Simulation summary

- tetragonal AlGaSb2 [No. 115]: DFT (PBE) elastic constant C44 36.56 GPa, Poisson's ratio (Hill average) 0.248, longitudinal speed of sound in a polycrystal 4.305 km/s, transverse speed of sound in a polycrystal 2.493 km/s, elastic Debye temperature 265.2 K
- BN, ultrathin sheet: PBE0+D4 electron affinity 0.7 eV
- monoclinic AlGa3N2P2 (010) surface [No. 8], t_film = 3.5 Å: r2SCAN+D3(BJ) calculated band gap 2.8 eV
- NiAs-type CrSb (11-20) surface, t_film = 8.0 Å: DFT (PBE) mean distance to the nearest neighbour 2.691 Å, distance between the film's outermost nuclei 6.281 Å, shortest distance between two atoms 2.675 Å
- orthorhombic MoTa2 (001) surface [No. 69], t_film = 13.6 Å: DFT (PBE) work function 4.7 eV
- SnSi3 [R3m], (11-20) surface, 10.2 Å film, hydrogen-capped: HSEsol ionization energy 5.0 eV
- MgO (001) surface, t_film = 8.4 Å: r2SCAN meta-GGA ionization energy 5.5 eV; vs experiment: MgO (Fm-3m): ionisation energy = 6.7 eV (MIES)
- brownmillerite-type In2Sr2O5: HSE06@PBE calculated band gap 2.2 eV